Calculated properties

trigonal ordered Ba0.5Sr0.5PtGa [P-3m1] by MACE-MPA-0 (machine-learned potential) → bulk modulus B 52 GPa
hexagonal TaGe [P-6m2] by r²SCAN → calculated density 12.54 g cm⁻³, mean distance to the closest neighbouring atom 2.705 Å, lattice constant a 3.086 Å, lattice parameter c 4.071 Å, mean Ge-site bond distance (CN = 12) 2.896 Å
tetragonal BeCdZn2S4 [I-42m] by B3LYP+SOC → average volume per atom 20.2 Å^3/atom
Ba3SrCa2S6 [Cm] by HISS → calculated minimum vertical band gap 3.724 eV
bismuthinite (Bi2S3) [Pnma] by MACE-MPA-0+D3(BJ) (machine-learned potential) (remark: without LO-TO splitting) → highest phonon wavenumber at q = 0 (without LO–TO splitting) 302 cm⁻¹
cubic Pb7Si [P-43m] by HSEsol → calculated VBM–CBM gap 0.00 eV
trigonal CaMg2Sb2 [P-3m1] by HSE06 → calculated VBM–CBM gap 1.32 eV
tetragonal ordered Mg0.2Zn0.8O [I-4m2] by MS-PBEl → hole conductivity effective mass (directional harmonic mean) 0.688 m0
Hf4N4At3Br [Fmm2] by HSE06+D3(BJ) → calculated minimum vertical band gap 2.132 eV
InGa3N4 [P-43m] by r²SCAN → isotropic aggregate VP 6.881 km s⁻¹, polycrystalline transverse sound velocity 3.808 km s⁻¹, θD^el 545.5 K
orthorhombic YTeF [Cmcm] by SG4 → average high-frequency dielectric constant 6.734, n∞ (orientational average) 2.595
orthorhombic Fe3PtMn2 [Cmmm] by PBEsol (remark: doubtful) → magnetization M 0.22 μB/atom
K2Zn2PAs [P-6m2] by PBEsol → θD^el 312.3 K
cubic TiOsTe [F-43m] by PBEsol (remark: doubtful) → average high-frequency dielectric constant 20.08, average κL at 300 K 21.74 W/(m K), average κL at 300 K (isotopically pure) 22.36 W/(m K), n∞ (orientational average) 4.481
tetragonal hafnium orthosilicate [I4_1/amd], at a pressure of 20 GPa by r²SCAN → ΔV/V0 -6.775 %
orthorhombic CoPtB2 [Amm2], lattice fixed to that of CoNiB2 by revTPSS → electronic DOS in a window of about ±0.2 eV centered on the Fermi energy 0.341 states/eV per atom, average electron speed at the Fermi level 5.039 10⁵ m/s